Calculated properties

Task: estimate the DFT (PBE) result for monoclinic ordered Al0.5In0.25Ga0.25N (Pm).
Answer: mean nearest-neighbour (NN) distance of indium for a coordination number of 4 2.138 Å and mean nearest-neighbour (NN) distance of aluminum for a coordination number of 4 1.917 Å

Task: estimate the DFT (PBE) result for trigonal GeSSe (P3m1) (remark: doubtful: the gap is so narrow that the bands may be crossed or inverted).
Answer: calculated minimum direct band gap 0.775 eV

When Sb2Se3 (Pnma) is measured, the formation enthalpy is -128.7 kJ/mol (298.15 K).
Q: What does PBE+D3(BJ) give for rhombohedral antimony selenide (R-3m)?
A: The E_f is -0.27 eV per atom.

Task: estimate the HSE06 hybrid DFT result for the (11-20) trigonal Ga2AlAs2Sb surface (P3m1) (4.1 Å thin film).
Answer: calculated minimum direct band gap 2.299 eV

Task: estimate the DFT-LDA result for the point defect V_Se⁰ in tetragonal ordered ZnSe0.5S0.5 (P-4m2) (32-site supercell, all Δμ = 0 relative to the elemental phases).
Answer: ΔEf 3.61 eV

Task: estimate the WC result for the (010) monoclinic HfCoNiSi2 surface (C2/m) (3.7 Å thin film).
Answer: calculated band gap 0.00 eV

Q: What does DFT-LDA give for the point defect Cu_i⁰ in orthorhombic Si4C3Ge (Pmm2) (periodic cell with 32 atoms)?
A: The average DOS within approximately ±0.4 eV of the Fermi level is 0.096 states/eV per atom.

Q: What does PBE+D3(BJ) give for trigonal ordered Mg0.5Zn0.5Se (P3m1)?
A: The electron band mass is 0.13 m_e.

Task: estimate the DFT (PBEsol) result for the (10-10) trigonal HfTi2N3 surface (P-3m1) (5.3 Å thin film).
Answer: nearest-neighbor distance averaged over all atoms 1.945 Å, vertical distance between the film's topmost and bottommost nuclei 4.148 Å and minimum distance between any two atoms 1.908 Å

Task: estimate the DFT (PBE) result for CdZnGeO4 (Pmma) (remark: doubtful).
Answer: mh* (harmonic average over directions) 2.960 m_e

Task: estimate the PBE+D3(BJ) result for monoclinic ordered SnS1.25Te0.75 (Pm).
Answer: E_f -0.33 eV per atom

Q: What does DFT (PBEsol) give for the point defect V_Br⁰ in rutile-type calcium bromide (24-atom simulation cell, Br-rich chemical potentials)?
A: The ΔEf is 4.23 eV.